DFT results

| crystal | system | theory | remark | ¹⁷O quadrupole coupling constant (C_Q) [MHz] |
|---|---|---|---|---|
| low-density amorphous structure of InGaZnO4 at 4.75 grams per cubic centimetre | O atom (bonded to 1 In, 1 Ga and 1 Zn; 3.23 Å from the defect) at interstitial H (charge -1; as H on metal; nearest metals In at 1.8 Å, Ga at 3.0 Å, Ga at 3.0 Å, In at 3.0 Å and Zn at 3.1 Å) | HSE06 on r2SCAN geometries | such values missed their lab check; a learned potential made the glass; usually not the lowest form at this charge | 5.47 |